DFT results

Formula & Case & Functional & Remark & Result \\
\hline
bare monoclinic HfO2(-111) & one impact of a neutral 25 eV Ar atom, incident along the normal, aimed at a point 0.1 Å from the highest atom, which is O, on a line that passes 0.10 Å from O at the top and 1.82 Å from Hf 0.9 Å below the top, slab at 0 K & r²SCAN+rVV10 on r²SCAN geometries & not checked against measurements; one trajectory, not a mean & total-energy difference, final state (relaxed slab, departed species at rest) minus initial state (undisturbed slab, free projectile) 1.79 eV \\
(2×1)-reconstructed silicon (100) surface with one bromine atom bonded to each dimer atom & one impact of a neutral 15 eV Ar atom, incident along the normal, aimed at a point 0.1 Å from the middle of the widest gap between the top atoms, on a line that passes 1.90 Å from Si 1.2 Å below the top and 0.15 Å from Si 2.5 Å below the top, slab at 0 K & r²SCAN & not checked against measurements; a longer run might end differently; one trajectory, not a mean; too near zero to tell its sign & lasting energy change (of the relaxed slab holding the Ar and whatever left it, at rest, over the untouched slab and the free projectile) -0.06 eV \\
Si$_{0.5}$Ge$_{0.5}$(100)-(2×1):Cl surface with one Cl bonded to each dimer atom & one impact of a neutral 25 eV Ar atom, incident along the normal, aimed at a point 0.1 Å from the middle of the widest gap between the top atoms, on a line that passes 1.85 Å from Ge 1.2 Å below the top and 0.23 Å from Ge 2.5 Å below the top, slab at 0 K & RPBE on r²SCAN geometries & not checked against measurements; one trajectory, not a mean & total-energy difference, final state (relaxed slab, departed species at rest) minus initial state (undisturbed slab, free projectile) 5.75 eV \\